Calculated properties

crystal  system  method  remark  result
amorphous AlOF  ligand transfer F* + AlH(CH3)2 → H* + AlF(CH3)2, which hands H to a top Al atom (originally bonded to 4 F and 2 O), 1.39 nm² cell  RPBE//r²SCAN+rVV10  r2SCAN+rVV10 missed its lab check on barriers; a higher saddle may lie on the way; a lower path may exist; a more strongly bound state lies off this path; one site of one small amorphous model; the barrier may be largely the molecule's release from another site; the ligand ends on another atom; the saddle may be that of another motion; the starting site has a lower form  overall barrier (largest rise from any state to a later one, desorption included) 1.43 eV
hydroxylated bixbyite In2O3(111), OH_br density = 3.4 nm⁻² (br = bridging)  reaction O-H* + SiH3(NiPr2) → O-SiH3* + HNiPr2 (first ligand exchange), 1.78 nm² slab cell  HSE06-D3(BJ)//r²SCAN+rVV10  r2SCAN+rVV10 missed its lab check on barriers; a barrierless path may exist; a lower path may exist; the path ends above the lowest product, and the step's own rise may be far lower; the saddle may be that of another motion  overall barrier (largest rise from any state to a later one, desorption included) 1.32 eV
out-diffusion of oxygen at the (111) face of palladium  O_sub → O_ads between lowest-energy sites, starting depth ≤ 2.15 Å, weakest-bound of 6 adatoms per cell (10.1 nm⁻²), the rest coadsorbed  r²SCAN+rVV10 on rescaled rev-vdW-DF2 geometries  not checked against measurements; a host atom moved far off its site; metastable, as a structure with a displaced host atom lies lower; the highest saddle may be that of a move along the surface; the saddle leads to a state with another adatom moved  overall barrier (without zero-point energy) 0.94 eV
inward transport of hydrogen atoms at the (111)-oriented molybdenum surface  1.9 × 10¹⁴ H atoms/cm², migration from the most favorable site no deeper than 2.15 Å to the most favorable one 2.15–4.3 Å deep  r²SCAN+rVV10 on rescaled rev-vdW-DF2 geometries  the same calculation in rev-vdW-DF2 missed its lab check  overall barrier (without zero-point energy) 0.24 eV
Ru(10-10) with its terrace covered by 1.1 Cl per nm²  etch step *RuO + *Cl → RuOCl(g) (the Ru is an adatom, and takes Cl from the terrace), lateral cell area of 0.92 nm²  RPBE//r²SCAN+rVV10  not checked against measurements; its electronic state is in doubt; r2SCAN+rVV10's magnetism here may be an artefact; the open-shell product is less sure; the saddle may be that of another motion  overall barrier (largest rise from any state to a later one, desorption included) 5.09 eV
α-quartz SiO2(10-10) with 7.6 vicinal silanols per nm²  etch step (*O)Si(OH)3 + H2O(g) + H2O(g) → *OH + H2O(g) + Si(OH)4(g) (H2O breaking the last Si-O back bond, with a second H2O as the proton's relay; once the site has reacted with 2 H2O), periodic slab with a lateral area of 1.31 nm²  HSE06-D3(BJ)//r²SCAN+rVV10 with a CCSD(T) cluster correction  r2SCAN+rVV10 missed its lab check on barriers; a better way to the gas may need less; a higher saddle may lie on the way; other bonds change too  overall barrier (largest rise from any state to a later one, desorption included) 2.25 eV
inward diffusion of N at the stepped Rh(211) surface  1.4 N atoms/nm², from its most stable site on the surface to that up to 2.15 Å deep  RPBE on rescaled rev-vdW-DF2 geometries  the same calculation in rev-vdW-DF2 missed its lab check  overall barrier (without zero-point energy) 1.56 eV
hydrogen-terminated Ge(001)-2×1 surface  reaction GeH3(g) + H* → GeH4(g) (abstraction by a radical) at a surface Sn atom next to Ge, 2.56 nm² slab cell  HSE06-D3(BJ)//r²SCAN+rVV10 with a CCSD(T) cluster correction  r2SCAN+rVV10 missed its lab check on barriers; no saddle was found  overall barrier (largest rise from any state to a later one, desorption included) 0.20 eV
inward diffusion of S at the Si-terminated TaSi2(10-12) surface  1.0 S atoms/nm², from its most stable site on the surface to that up to 2.15 Å deep  r²SCAN+rVV10 on rescaled rev-vdW-DF2 geometries  not checked against measurements; a lower route may have been missed  overall barrier (without zero-point energy) 6.43 eV
amorphous GaF3 model  ligand transfer F* + SiCl2(CH3)2 → Cl* + SiFCl(CH3)2, which hands Cl to a top Ga atom (originally bonded to 5 F), lateral cell area of 1.39 nm²  rev-vdW-DF2//r²SCAN+rVV10  r2SCAN+rVV10 missed its lab check on barriers; a more strongly bound state lies off this path; one site of one small amorphous model  overall barrier (largest rise from any state to a later one, desorption included) 0.30 eV
HfF4(100)  ligand transfer F* + CH3COOH → CH3COO* + HF, which hands CH3COO to a top Hf atom (originally bonded to 6 F), 1.52 nm² cell  rev-vdW-DF2//r²SCAN+rVV10  r2SCAN+rVV10 missed its lab check on barriers; the product has a lower form  overall barrier (largest rise from any state to a later one, desorption included) 1.53 eV
out-diffusion of fluorine at the stepped (211) surface of iridium  F_sub → F_ads between lowest-energy sites, starting depth ≤ 2.15 Å, weakest-bound of 4 adatoms per cell (5.5 nm⁻²), the rest coadsorbed  BEEF-vdW on rescaled rev-vdW-DF2 geometries  not checked against measurements; a host atom moved far off its site; metastable, as a structure with a displaced host atom lies lower; the saddle leads to a state with a displaced host atom  overall barrier (without zero-point energy) 0.07 eV
a-Si2N2O slab carrying 1.7 NH2, 3.4 OH and 3.4 NH per nm² of surface  etch step (*N)(*O)2Si(NH2) + HF(g) + HF(g) → (*N)(*O)SiF(NH2) + *OH + HF(g) (HF breaking the Si-O back bond, with a second HF as the proton's relay), Si site with initial bond lengths Si-O 1.63, 1.64 Å and Si-N 1.71, 1.72 Å, breaking the 1.63 Å bond, 1.18 nm² cell  RPBE//r²SCAN+rVV10  r2SCAN+rVV10 missed its lab check on barriers; a better way to the gas may need less; a higher saddle may lie on the way; its edge-sharing tetrahedra may be unusually reactive; one patch of a glass that a learned potential made; one site of one small amorphous model; the surface is metastable, as it has a lower form  overall barrier (largest rise from any state to a later one, desorption included) 1.44 eV
oxygen ingress at the Si/Ti-terminated (0001) face of Ti5Si3  θ_O = 2.1 atoms/nm², lowest surface minimum → lowest subsurface minimum ≤ 2.15 Å deep  rev-vdW-DF2  not checked against measurements  overall barrier (without zero-point energy) 1.13 eV; zero-point correction to the barrier -0.01 eV; rate prefactor (300 °C) 5.9e+12 s⁻¹
Ge(100)-(2×1):H, one H per surface dimer atom  reaction Ge-H* + SiH(NMe2)3 → Ge-SiH(NMe2)2* + HNMe2 (ligand exchange on a hydrogen-ended surface), 1.28 nm² slab cell  rev-vdW-DF2//r²SCAN+rVV10  not checked against measurements; includes a rearrangement after desorption  overall barrier (largest rise from any state to a later one, desorption included) 0.69 eV
inward diffusion of H at the Mo/Si-terminated tetragonal MoSi2(110) surface  θ_H = 1.9 atoms/nm², lowest surface minimum → lowest subsurface minimum ≤ 2.15 Å deep  RPBE on rescaled rev-vdW-DF2 geometries  not checked against measurements  overall barrier (without zero-point energy) 1.29 eV
LaF3(0001)  ligand transfer F* + AlCl(CH3)2 → CH3* + AlFCl(CH3), which hands CH3 to a top La atom (originally bonded to 9 F; already with 1 CH3 in place of as many F), 1.33 nm² cell  r²SCAN+rVV10  this method missed its lab check on barriers; a higher saddle may lie on the way; a lower path may exist; the ligand ends on another atom  overall barrier (largest rise from any state to a later one, desorption included) 2.89 eV
N out-diffusion at the Ni/Si-terminated NiSi(010) surface  lattice axes b < a < c, N coverage 10.4 nm⁻² (6 atoms per cell), most weakly bound adatom moved from its most stable site up to 2.15 Å deep to its most stable surface site, other adatoms remaining on the surface  rev-vdW-DF2  not checked against measurements; a host atom moved far off its site; metastable, as a structure with a displaced host atom lies lower; a lower route may have been missed; a lower minimum on the inner side makes the barrier from there higher; the saddle leads to a state with a displaced host atom  overall barrier (without zero-point energy) 0.82 eV; zero-point correction to the barrier -0.01 eV; rate prefactor (300 °C) 6.8e+12 s⁻¹
inward diffusion of O at the Si-terminated ZrSi2(021) surface  axes c < a < b, the most weakly bound atom of an adsorbed layer of 4.9 O atoms/nm² (3 per cell), with the others left on the surface, from its most stable site up to 2.58 Å deep to that 2.58 to 5.16 Å deep  RPBE on rescaled rev-vdW-DF2 geometries  not checked against measurements  overall barrier (without zero-point energy) 1.22 eV
hydroxylated wurtzite ZnO(0001) surface with a bridging OH density of 5.6 nm⁻²  reaction OH* + H2S → SH* + H2O (surface group's replacement), 1.08 nm² slab cell  r²SCAN+rVV10  not checked against measurements; a barrierless path may exist; a higher saddle may lie on the way; other bonds change too; the polar slab has an unscreened field; the product isn't quite the equation's; the saddle covers only a later part of the step  overall barrier (largest rise from any state to a later one, desorption included) 0.99 eV
(110) MgF2  ligand transfer F* + BCl3 → Cl* + BFCl2, which hands Cl to a top Mg atom (originally bonded to 5 F; already with 1 Cl in place of as many F), lateral cell area of 1.58 nm²  r²SCAN+rVV10  this method missed its lab check on barriers; a lower path may exist; the product has a lower form  overall barrier (largest rise from any state to a later one, desorption included) 1.54 eV
F-terminated β-Ga2O3(010) (11.6 F/nm²)  ligand transfer F* + Al(CH3)3 → CH3* + AlF(CH3)2, which hands CH3 to a top Ga atom (originally bonded to 3 F and 2 O), lateral cell area of 1.37 nm²  r²SCAN+rVV10  this method missed its lab check on barriers; a bond has opened before the start, over an unknown barrier; a more strongly bound state lies off this path; the saddle may be that of another motion; the surface is metastable, as it has a lower form  overall barrier (largest rise from any state to a later one, desorption included) 1.81 eV
4H-SiC(0001) with a monolayer of H (one on each outermost Si atom)  etch step (*C)3Si• + F2(g) → (*C)3SiF + F(g) (the dangling bond taking F from F2), periodic slab with a lateral area of 0.98 nm²  rev-vdW-DF2//r²SCAN+rVV10  r2SCAN+rVV10 missed its lab check on barriers; no saddle was found; on the hexagonally stacked one of this polytype's two terraces; other bonds change too; semilocal DFT tends to lower or remove radicals' barriers  overall barrier (largest rise from any state to a later one, desorption included) 2.47 eV
hydroxylated m-HfO2(001) slab carrying 7.6 bridging OH groups per square nanometre  reaction O-H* + (O)2Zr(C5H5)(NMe2)* → (O)3Zr(C5H5)* + HNMe2 (later ligand exchange; following O-H* + ZrCp(NMe2)3 → O-Zr(C5H5)(NMe2)2* + HNMe2 and then O-H* + O-Zr(C5H5)(NMe2)2* → (O)2Zr(C5H5)(NMe2)* + HNMe2; the grafted Zr is bonded to three O of the surface), periodic cell with a 1.06 nm² cross section  r²SCAN+rVV10  this method missed its lab check on barriers; a higher saddle may lie on the way; the path ends above the lowest product, and the step's own rise may be far lower  overall barrier (largest rise from any state to a later one, desorption included) 1.90 eV
ScF3(100) slab at its fivefold-coordinated site  ligand transfer F* + AlCl(CH3)2 → CH3* + AlFCl(CH3), which hands CH3 to a top Sc atom (originally bonded to 5 F; already with 1 CH3 in place of as many F), lateral cell area of 1.62 nm²  rev-vdW-DF2//r²SCAN+rVV10  r2SCAN+rVV10 missed its lab check on barriers; a higher saddle may lie on the way; a lower path may exist; other bonds change too; the product has a lower form  overall barrier (largest rise from any state to a later one, desorption included) 3.63 eV
oxygen ingress at the Al/Co-terminated (110) face of CoAl  adsorbed oxygen at 4.4 atoms per nm² (3 per cell), only the most loosely bound atom leaving the adlayer, from its most favorable surface site to its most favorable site at most 2.15 Å below the surface  r²SCAN+rVV10 on rescaled rev-vdW-DF2 geometries  not checked against measurements; the slab may have a lower magnetic state; a lower route may have been missed; the saddle leads to a state with another adatom moved  overall barrier (without zero-point energy) 2.41 eV
H migration (outward) at Mo3Si(110) (Si termination)  H_sub → H_ads between lowest-energy sites, starting depth ≤ 2.15 Å, weakest-bound of 7 adatoms per cell (10.3 nm⁻²), the rest coadsorbed  rev-vdW-DF2  not checked against measurements; a lower route may have been missed  overall barrier (without zero-point energy) 0.39 eV; zero-point correction to the barrier -0.06 eV; rate prefactor (300 °C) 1.2e+13 s⁻¹
(110) CuCl  ligand transfer Cl* + Hacnac → acnac* + HCl (acnac = 4-iminopent-2-en-2-olate), which hands acnac to a top Cu atom (originally bonded to 3 Cl), lateral cell area of 1.60 nm²  r²SCAN+rVV10  this method missed its lab check on barriers; a higher saddle may lie on the way; no saddle was found; other bonds change too; the product has a lower form; the whole slab distorted, so it may not be the real surface  overall barrier (largest rise from any state to a later one, desorption included) 2.57 eV
out-diffusion of nitrogen at the (100) face of copper  N_sub → N_ads between lowest-energy sites, starting depth ≤ 2.15 Å, weakest-bound of 3 adatoms per cell (5.1 nm⁻²), the rest coadsorbed  BEEF-vdW on rescaled rev-vdW-DF2 geometries  not checked against measurements  overall barrier (without zero-point energy) 0.47 eV
GaN(0001), with three F for every four top Ga atoms  ligand transfer F* + SiHCl(CH3)2 → Cl* + SiHF(CH3)2, which hands Cl to a top Ga atom (originally bonded to 3 N and 3 F), 1.40 nm² cell  rev-vdW-DF2//r²SCAN+rVV10  r2SCAN+rVV10 missed its lab check on barriers; a barrierless path may exist; a higher saddle may lie on the way; a more strongly bound state lies off this path; other bonds change too; the polar slab has an unscreened field  overall barrier (largest rise from any state to a later one, desorption included) 0.99 eV
boron diffusion from below toward the θ-CuAl2(001) surface with Al termination  boron at 1.4 atoms per nm², moving from its lowest energy minimum at depths of 2.15 to 5 Å to its lowest at depths up to 2.15 Å  rev-vdW-DF2  not checked against measurements  overall barrier (without zero-point energy) 0.56 eV; zero-point correction to the barrier -0.03 eV; rate prefactor (300 °C) 7.5e+12 s⁻¹
θ-TaN(0001), with a full layer of NH in the places of the next N  reaction N-H* + Hf(NMe2)4 → N-Hf(NMe2)3* + HNMe2 (first ligand exchange), 0.89 nm² slab cell  rev-vdW-DF2//r²SCAN+rVV10  r2SCAN+rVV10 missed its lab check on barriers; a higher saddle may lie on the way; crowded by its periodic images; includes a rearrangement after desorption; its electronic state is in doubt  overall barrier (largest rise from any state to a later one, desorption included) 0.77 eV